DFT results

Within r2SCAN meta-GGA, the N self-interstitial in β-trisilicon tetranitride (N site (3 × Si, 1.73–1.74 Å), q = -1) is found to have a Q_Si (Bader, single atom at r = 3.1 Å from the defect centre) of 3.08 e, a Q_N (Bader, single atom at r = 3.2 Å from the defect centre) of -2.31 e, a Q_N (Bader, single atom at r = 3.5 Å from the defect centre) of -2.30 e, a Q_N (Bader, single atom at r = 4.0 Å from the defect centre) of -2.30 e and a Q_Si (Bader, single atom at r = 4.0 Å from the defect centre) of 3.09 e. An In atom (neighbours O at 2.04, 2.15, 2.22 and 2.35 Å; H at 1.72 Å; nearest metal Ga at 3.29 Å; 1.72 Å from the defect) at interstitial H (charge -1; as H on metal; nearest metals In at 1.7 Å, Zn at 2.7 Å, In at 2.7 Å, Zn at 3.9 Å and Ga at 3.9 Å) in a-InGaZnO4 (low density, 5.53 g/cc) was studied in r2SCAN meta-GGA (remark: not checked against measurements; a learned potential made the glass; usually not the lowest form at this charge; includes a lasting rearrangement of the glass; without the cell's charged background, about 0.2 eV higher per unit of positive charge; with the core hole its sign may differ), where its initial-state In 1s core-level shift (CLS) from the mean In binding energy in the defect-free film equals 0.08 eV and its initial-state indium 1s core-electron binding energy minus that of the same atom without the defect equals -0.07 eV. N2O adsorbed on bare θ-TaN(0001), ending in Ta (coverage 1.12 per nm², intact) was studied in rev-vdW-DF2 (remark: the surface is metastable, as it has a lower form; at best metastable, as a reacted form is lower in r2SCAN+rVV10), where its shortest adsorbate–surface N–Ta distance equals 2.10 Å. a pair of neutral Li and Tc atoms in vacuum (b = 0 trajectory on the lowest electronic state found, as a function of relative translational energy) was studied in scalar-relativistic ωB97M-V (remark: not checked against measurements), where its r_min(E = 1000 eV) equals 0.3183 Å and its r_min(E = 3000 eV) equals 0.1842 Å.